a-SiO₂ terminated by OH at an areal density of 4.1 nm⁻², band of the rock of CH2 bonded to C and N (mixed with the rock of CH3 bonded to C; one mode per cell) at the reacting site after the step (O)2Hf(NEtMe)2* + H2O → (O)2Hf(NEtMe)(OH)* + HNEtMe (earlier: Hf(NEtMe)4 binds at O-H and loses NEtMe as HNEtMe, then the grafted group loses NEtMe as HNEtMe to another O-H), 1.5 nm² surface cell by GGA-PBEsol (remark: not checked against measurements; one small patch, and a learned potential made the glass; the product may have lower forms; rough, from few k-points) -> sum of the two in-plane components of the infrared intensity per cell 6.5 km/mol
(0001)-oriented β-Si₃N₄ with 6.0 NH₂ and 6.0 NH surface species per nm², band of the antisymmetric deformation of CH3 bonded to C (mixed with the antisymmetric deformation of CH3 bonded to N; 12 modes per cell) at the reacting site after the step N-H* + Mo(NtBu)2(NMe2)2 → N-Mo(NtBu)2(NMe2)* + HNMe2, 1.5 nm² surface cell by GGA-PBEsol (remark: not checked against measurements; the product may have lower forms; rough, from few k-points) -> sum of the two in-plane components of the infrared intensity per cell 61 km/mol